Crystal; Space group; System; Method; Remark; Result; measured
Ho5Tl2Ga; I4/mcm; (211) surface; r2SCAN meta-GGA; -; E_vac − E_F 2.99 eV; -
Sr5Si2P6; Pbam; -; r2SCAN meta-GGA; -; net spin moment 0.00 μB/atom; -
Zr₄AlN₂; Cmcm, No. 63; Bᵢ defect; r2SCAN meta-GGA; -; "B binding energy (one added atom) -1.23 eV; volume change on inserting one B atom 8.0 Å³; ΔM_tot of the cell on adding one B atom 0.00 μB"; -
TiTa₂Mo(112) surface; Immm, No. 71; -; r2SCAN meta-GGA; -; E_vac − E_F 4.71 eV; -
Ti₅NbIr₆(123) surface; Immm, No. 71; -; r2SCAN meta-GGA; -; γ_surf 2.23 J m-2; -
AgCd2AlTe4; I-42m; interstitial Mn; r2SCAN+rVV10, against HSE06's band edges; -; deepest defect level measured from the nearest band edge 0.41 eV; -
Sc2Fe3Au; R-3m; -; r2SCAN meta-GGA; -; net spin moment 0.99 μB/atom; -
KPrMo₂O₈; C2/c, No. 15; -; HSE06 hybrid DFT; -; "density 4.68 g/cc; ΔE vs. competing phases 7 meV per atom"; -
C15 CaAl₂; Fd-3m, No. 227; -; r2SCAN meta-GGA; -; "density 2.47 g/cc; ΔE vs. competing phases -31 meV per atom; crystal binding energy relative to isolated atoms 3.46 eV/atom; density of states at the Fermi energy 0.41 per eV per atom"; density = 2.405 g/cm³ (X-ray density)
TaGa2; Cmcm; -; r2SCAN meta-GGA; -; net spin moment 0.00 μB/atom; -
Tc₃Pd(11-20) surface; P6₃/mmc, No. 194; -; r2SCAN meta-GGA; -; γ_surf 2.76 J m-2; -
ordered MgTe₀.₅Se₀.₅; R3m, No. 160; Ag(Mg) defect; the study of a defect (r2SCAN+rVV10, along one configuration coordinate); -; "defect luminescence FWHM at 300 K 0.29 eV; defect Huang-Rhys factor S 9.5"; -
beta-barium orthotitanate; -; Cᵢ defect; r2SCAN, against HSE06's band edges; -; "depth of the donor charge transition level from the CBM 2.44 eV; acceptor ionization energy ΔE_A from the valence band edge 3.58 eV; deepest defect level measured from the nearest band edge 2.68 eV"; -
Co₁₆Ru₄₇Ge; Cm, No. 8; -; r2SCAN meta-GGA; -; "density 11.71 g/cc; ΔE vs. competing phases 134 meV per atom; crystal binding energy relative to isolated atoms 5.74 eV/atom; density of states at the Fermi energy 0.94 per eV per atom"; -
Cu2BeSiSe4; I-4; -; r2SCAN meta-GGA; -; electronic contribution to the dielectric constant from r2SCAN 7.95; -
Gd₃HgC; Pm-3m, No. 221; -; r2SCAN meta-GGA; -; "largest site-resolved magnetic moment 7.02 μB; magnetisation μ_0M 2.16 T; magnitude of the spin polarization at the Fermi level 37 %; energy gain of the FM state over the most stable alternative spin configuration 43 meV per magnetic atom"; -
TaMoN; P4/nmm, No. 129; -; DFT (PBEsol); -; bulk modulus 329 GPa; -
ZrGeSi(021) surface; Cmcm, No. 63; -; RPBE; on (021), next to Ge, Si and Zr; final-state energy E_FS for H₂ dissociation (adjacent fragments, RPBE) 0.47 eV; -
ordered Ta₀.₅Nb₀.₅VNi(013) surface; Amm2, No. 38; spin polarization neglected; r2SCAN meta-GGA; -; γ_surf 2.77 J m-2; -
Nb₃GaN; Cmcm, No. 63; -; r2SCANh; -; net spin moment 0.00 μB/atom; -
Cu₂HgSnTe₃S(010) surface; Cm, No. 8; -; r2SCAN+rVV10; -; γ_surf 0.47 J m-2; -
CuZn2AlTe4; I-42m; -; HSEsol; -; formation energy -0.54 eV/atom; -
ScSbS₃; R-3m, No. 166; -; r2SCAN+D4; -; "density 3.78 g/cc; ΔE vs. competing phases 91 meV per atom"; -
zincblende calcium telluride; -; -; r2SCAN+rVV10; -; formation energy -1.60 eV/atom; CaTe (NaCl type, Fm-3m): formation enthalpy = -65 kcal/mol (298 K)
Ca₃Ga₃N₅; P-1, No. 2; neutral V(N) defect, N-rich conditions; r2SCAN meta-GGA; -; formation energy E_f 2.76 eV; -
LaIn₁₅Sb₁₆(043) surface; Cm, No. 8; -; r2SCAN+rVV10; -; γ_surf 0.49 J m-2; -
LuCoIn₄Sn; P4/mmm, No. 123; -; r2SCAN+rVV10; -; "elongation of the equilibrium morphology 1; flatness of the equilibrium crystal habit 1.16; average surface energy of the equilibrium crystal shape 0.876 J m-2; energy of formation of a 5 nm nanocrystal -0.072 eV/atom"; -
ordered Cd₀.₈Zn₀.₂Te(132) surface; I-4, No. 82; -; r2SCAN meta-GGA; -; γ_surf 0.28 J m-2; -
V₂W₄Mo₃; I4/mmm, No. 139; -; r2SCAN meta-GGA; -; V/N 15.2 A^3/atom; -
ZrPdZn; P6₃/mmc, No. 194; -; r2SCAN meta-GGA; -; "density 8.76 g/cc; ΔE vs. competing phases -3 meV per atom; crystal binding energy relative to isolated atoms 4.35 eV/atom; density of states at the Fermi energy 0.64 per eV per atom"; -
Y4CSe3; I4/mmm; -; r2SCAN meta-GGA; -; bulk modulus 86 GPa; -
V₂O₂(OH)₃(010) surface; Cm, No. 8; -; r2SCAN+D4; -; ionization potential 4.63 eV; -